ωB97M(2) with measured sublimation enthalpies and rev-vdW-DF2's formation energy of the solid predicts that the reaction 2 Ni(CO)4(g) + 1/2 Si2H6(g) → Ni2Si(s) + 8 CO(g) + 3/2 H2(g) (remark: the same calculation in ωB97M-V missed its lab check) has a reaction enthalpy at 298 K of 6.11 eV.
CCSD(T) with measured sublimation enthalpies and rev-vdW-DF2's formation energy of the solid predicts that the reaction Ti(CH3)Cl3(g) + 4 Si2Cl6(g) + 2 H2(g) → TiSi2(s) + 6 SiCl4(g) + CH4(g) + 3 HCl(g) has a reaction enthalpy at 298 K of -0.09 eV.
ωB97M(2) with measured sublimation enthalpies gives the reaction Rh(CH2CHCH2)3(g) + 51/4 O2(g) → Rh(s) + 9 CO2(g) + 15/2 H2O(g) (remark: the same calculation in ωB97M-V missed its lab check) a reaction enthalpy at 298 K of -56.80 eV.
CCSD(T) with measured sublimation enthalpies gives the reaction Ru(CH3)Cp(CO)2(g) + 16 O3(g) → Ru(s) + 6 CO2(g) + 2 CO(g) + 16 O2(g) + 4 H2O(g) a reaction enthalpy at 298 K of -58.67 eV.
ωB97M-V with measured sublimation enthalpies and rev-vdW-DF2's formation energy of the solid predicts that the reaction Sc(Me-amd)Cp2(g) + 4 [Al(CH3)2Cl]2(g) → Al3Sc(s) + AlCp(g) + 4 Al(CH3)Cl2(g) + 17/5 CpH(g) + CH3NCCH2(g) + HCN(g) + 59/5 H2(g) (Me-amd: N,N'-dimethylacetamidinate) (remark: this method missed its lab check) has a reaction enthalpy at 298 K of 18.83 eV.
CCSD(T) with measured sublimation enthalpies gives the reaction Mo(CH2CHCH2)4(g) + (CH3)2NNH2(g) → Mo(s) + 11/3 CH3CHCH2(g) + CH3NCH2(g) + HCN(g) a reaction enthalpy at 298 K of -1.27 eV.
ωB97M-V with measured sublimation enthalpies and rev-vdW-DF2's formation energy of the solid predicts that the reaction TaCl5(g) + 3/2 [AlCl3]2(g) + 7 H2(g) → Al3Ta(s) + 14 HCl(g) (remark: this method missed its lab check) has a reaction enthalpy at 298 K of 13.45 eV.
ωB97M-V with measured sublimation enthalpies and rev-vdW-DF2's formation energy of the solid predicts that the reaction Ru(EtCp)2(g) + 1/2 [AlCl3]2(g) + 13/2 H2(g) → RuAl(s) + 7 C2H4(g) + 3 HCl(g) (remark: this method missed its lab check) has a reaction enthalpy at 298 K of 4.96 eV.
ωB97M(2) with measured sublimation enthalpies and rev-vdW-DF2's formation energy of the solid predicts that the reaction 3 MoH2Cp2(g) + SiCl4(g) + 8 H2(g) → Mo3Si(s) + 3 CpH(g) + 15/2 C2H4(g) + 4 HCl(g) (remark: the same calculation in ωB97M-V missed its lab check) has a reaction enthalpy at 298 K of 2.43 eV.
ωB97M(2) with measured sublimation enthalpies gives the reaction IrCp(CO)2(g) + 9/4 H2(g) → Ir(s) + 3/4 CpH(g) + 2 CO(g) + 5/4 CH4(g) (remark: the same calculation in ωB97M-V missed its lab check) a reaction enthalpy at 298 K of 0.19 eV.
ωB97M-V with measured sublimation enthalpies and rev-vdW-DF2's formation energy of the solid gives the reaction 1/2 [RhCl(PF3)2]2(g) + 3/2 [Al(CH3)2Cl]2(g) + 2 H2(g) → RhAl(s) + 2 Al(CH3)Cl2(g) + 2 PF3(g) + 4 CH4(g) (remark: this method missed its lab check) a reaction enthalpy at 298 K of -2.63 eV.
ωB97M(2) with measured sublimation enthalpies and rev-vdW-DF2's formation energy of the solid predicts that the reaction TiCl4(g) + 13/3 Al(CH3)3(g) + 13/2 H2(g) → Al3Ti(s) + 4/3 AlCl3(g) + 13 CH4(g) (remark: the same calculation in ωB97M-V missed its lab check) has a reaction enthalpy at 298 K of -9.14 eV.
CCSD(T) with measured sublimation enthalpies and rev-vdW-DF2's formation energy of the solid gives the reaction Ni(CO)4(g) + 2 SiH4(g) → NiSi2(s) + 4 CO(g) + 4 H2(g) a reaction enthalpy at 298 K of 0.23 eV.
ωB97M-V with measured sublimation enthalpies predicts that the reaction TaF5(g) + 5 [Al(CH3)2Cl]2(g) → Ta(s) + 5 Al(CH3)2F(g) + 5 Al(CH3)Cl2(g) + 5 CH3(g) (remark: this method missed its lab check) has a reaction enthalpy at 298 K of 14.06 eV.
ωB97M-V with measured sublimation enthalpies and rev-vdW-DF2's formation energy of the solid predicts that the reaction RuH2(PF3)4(g) + 18 Al(CH3CH(CH2)CH3)3(g) → RuAl6(s) + 12 Al(CH3CH(CH2)CH3)2F(g) + 8 CH3CH(CH3)CH3(g) + 22 CH3C(CH2)CH3(g) + 2 H2(g) + 4 PH3(g) (remark: this method missed its lab check) has a reaction enthalpy at 298 K of -0.78 eV.
ωB97M(2) with measured sublimation enthalpies and rev-vdW-DF2's formation energy of the solid gives the reaction 2 Ir(Me-amd)(CO)2(g) + 11 AlH3(N(CH3)3)(g) → Ir2Al9(s) + 2 AlH2(Me-amd)(g) + 11 N(CH3)3(g) + 4 CO(g) + 29/2 H2(g) (Me-amd: N,N'-dimethylacetamidinate) (remark: the same calculation in ωB97M-V missed its lab check) a reaction enthalpy at 298 K of -2.88 eV.